sapphire (Al2O3), Ge–C complex (GeAl–CO), charge +1, spin 1, about C1 symmetry, nucleus: O with 4 Al at 1.86 to 2.00 Å, 2.65 Å from the atom with the most spin / DD-PBE0 on HSE06 geometries / isotropic ¹⁷O hyperfine coupling a: -9.85 MHz / axial ¹⁷O hyperfine coupling b (A∥ = a + 2b): -4.49 MHz / quadrupole coupling eQVzz/h of ¹⁷O: 2.18 MHz / net spin on the atom (in its Voronoi cell): 0.050 electrons
monoclinic HfO2 in P21/c, Zr–La complex (ZrHf–LaHf), charge 0, spin 1/2, about C1 symmetry, nucleus: O with 2 Hf at 2.04 to 2.10 Å, 1 O at 2.09 Å and 1 La at 2.36 Å, with the most spin / HSE06 / isotropic ¹⁷O hyperfine coupling a: -56.5 MHz / axial ¹⁷O hyperfine coupling b (A∥ = a + 2b): -81.2 MHz / quadrupole coupling eQVzz/h of ¹⁷O: -8.20 MHz / field-gradient asymmetry η: 0.33 / net spin on the atom (in its Voronoi cell): 0.489 electrons / net s spin on the atom (in its PAW sphere): 0.010 electrons